First-principles data

## ordered CoTe0.5Se0.5 in No. 187
r2SCAN+rVV10 results
enthalpy of formation: -0.13 eV per atom